{"formula": "CdSSe2Sn2", "sg": "I4/mmm", "xc": "HSE06", "remark": "doubtful: it includes the strain energy of another functional's geometry", "formation energy referenced to the I4/mmm phases of CdSn2S3 and CdSn2Se3 [meV atom⁻¹]": 2.688}